First-principles data

crystal & space group & case & theory & remark & electron band mass [m0] & expt. \\
\hline
tetragonal ZrOS (zirconium oxide sulfide) & I$\bar{4}$m2 & - & PBE & - & 0.18 & - \\
trigonal Pb$_3$Zn$_3$S$_5$Se & P3m1 & constrained to the Hg$_3$Zn$_3$S$_5$Se lattice & LDA & - & 0.48 & - \\
tetragonal Sr$_2$ZrHfO$_6$ & P4/mmm & - & PBE & - & 0.52 & - \\
monoclinic CdMnSe$_2$ & Cm & uniaxially strained by +2.25% along [001] & PBEsol & - & 0.15 & - \\
triclinic NaAuO$_2$ (sodium aurate) & P$\bar{1}$ & constrained to the NaMnO$_2$ lattice & PBE & - & 0.68 & - \\
cubic cesium tribromogermanate & Pm$\bar{3}$m & - & TASK & - & 0.14 & - \\
orthorhombic SiMoN$_2$Br$_4$ & Amm2 & - & GLLB-SC & - & 1.35 & - \\
MgO & Fm-3m & +3% uniaxial strain along [111], other dimensions held & PBE & - & 0.33 & - \\
trigonal SnSi$_5$C$_6$ & P3m1 & - & GFN1-xTB (tight binding) & - & 0.74 & - \\
MgSiN2 & P3m1 & - & PBE & - & 0.27 & - \\
Al5P3As2 & Cm & - & PBE+D3(BJ) & doubtful & 0.32 & - \\
calcite-type InBO3 & R-3c & - & MS2 & - & 0.42 & - \\
Zn5SSe3Te & Imm2 & +3% biaxial strain in the (001) plane, other dimensions held & PBEsol & - & 0.08 & - \\
AlH3 & R-3c & -2.4% biaxial strain in the (0001) plane, other dimensions held & PBEsol & - & 0.32 & - \\
rhombohedral YAlO$_3$ (yttrium monoaluminate) & R32 & - & PBE & - & 0.51 & - \\
rhombohedral NaLiNb$_2$O$_6$ & R3 & +1.6% (11$\bar{2}$0) biaxial strain & RPBE & - & 1.12 & - \\
β-GaSe & P63/mmc & +2.4% biaxial strain in the (0001) plane & r²SCAN & - & 0.11 & unstrained GaSe (hexagonal, P63/mmc): electron mass 0.5 m_e (in the basal plane) \\
tetragonal MgLaLuO$_4$ & I4mm & - & mBJ & - & 1.45 & - \\
MgCdZn3S5 & R3m & - & PBEsol & - & 0.17 & - \\
hexagonal Y$_2$InGaO$_6$ & P$\bar{6}$m2 & +1% (0001) biaxial strain & PBEsol & - & 0.37 & - \\
trigonal Sc$_2$AlGaN$_4$ & P3m1 & -3.6% uniaxial deformation along [1$\bar{1}$00], cell otherwise fixed & PBEsol & - & 0.31 & - \\
monoclinic Na$_2$H$_2$OSe & Pm & pressure: 8 GPa & PBE+D3(BJ) & doubtful & 0.33 & - \\
Ta3NbN4O4 & Cm & -1% biaxial strain in the (100) plane & PBE & - & 0.90 & - \\
rhombohedral Cd$_2$SnGeO$_6$ & R3 & - & PBEsol & - & 0.13 & - \\
monoclinic lithium zirconium oxide & C2/c & -0.5% (001) biaxial strain & PBE & - & 0.77 & - \\
BaSrHf2O6 & Fm-3m & - & PBE & - & 0.47 & - \\
monoclinic InGaAlN$_3$ & Cm & shear strain of +2.25% between the [001] and [010] directions & PBE & - & 0.13 & - \\
trigonal GeSi$_5$C$_6$ & P31m & -0.5% (10$\bar{1}$0) biaxial strain & LDA & - & 0.34 & - \\
orthorhombic SnGeO$_2$ & Pmc2$_1$ & - & rev-vdW-DF2 & - & 0.40 & - \\
tetragonal LiBGeO$_4$ & I$\bar{4}$ & - & PBE & - & 0.60 & - \\
wurtzite gallium monophosphide & P6$_3$mc & - & r2SCAN+D3(BJ)-ATM & doubtful & 0.19 & GaP (F-43m): electron mass 0.254 m_e \\
rhombohedral In$_4$AlSb$_5$ & R3m & - & r²SCAN & - & 0.02 & - \\